crystal & space group & method & remark & result \\
\hline
tetragonal ScMg$_2$In$_5$ & I4/mmm, tetragonal & DFT (r2SCAN) & - & cell volume per atom 23 Å³/atom \\
tetragonal Hf$_2$ZrZn & P4mm, tetragonal & DFT (r2SCAN) & metallic, and in good metals electrons carry most of the heat & B/G ratio 2.11; longitudinal sound velocity v$_L$ 4.13 km s⁻¹; S-wave velocity V$_S$ 2.23 km s⁻¹; mean sound velocity v$_m$ 2.49 km s⁻¹; Debye characteristic temperature 270 K; κ$_L$,min 0.64 W m-1 K-1 \\
tetragonal Th$_3$Al$_2$C$_2$ & I4/mmm, tetragonal & DFT (r2SCAN) & - & bandgap calculated with spin–orbit coupling (SOC) 0.00 eV \\
orthorhombic SrLaAuSe$_2$S & Cmcm, orthorhombic & r²SCAN+rVV10 & - & energy above the convex hull 78 meV per atom; E$_{coh}$ 4.86 eV atom⁻¹; crystal density 6.62 g/cc; formation energy with SOC -1.781 eV atom⁻¹ \\
trigonal Cs$_3$LiCo$_2$Br$_8$ & P-3m1, trigonal & r²SCAN+U+rVV10 & - & avg. Bader charge (Cs) 0.86 e; avg. Bader charge (Li) 0.92 e; avg. Bader charge (Co) 1.08 e; avg. Bader charge (Br) -0.71 e \\
NiTi2O2(PO4)2 & P21/c & r²SCAN+U shifted to the HSE06 gap & - & n (λ = 589 nm, E at 43° to a) 1.88; refractive index at 589 nm for light polarized along b 1.89; n(589 nm) at 14° from c 2.08 \\
monoclinic La$_6$GeAs$_2$Te$_3$ & C2/m, monoclinic & r²SCAN+rVV10 & - & per-atom electron population of the occupied La(5d) states 2.0; per-atom electron population of the occupied La(4f) states 0.2; normalized first moment of the occupied La 4f projected density of states about E$_F$ -2.11 eV; per-atom electron population of the occupied Ge(4s) states 1.3; normalized first moment of the occupied Ge 4s projected density of states about E$_F$ -7.65 eV; per-atom electron population of the occupied Ge(4p) states 3.0 \\
tetragonal FeAu$_2$ & I4/mmm, tetragonal & DFT (r2SCAN) & - & ρλ along the worst axis 21.0 ×10⁻¹⁶ Ω m² \\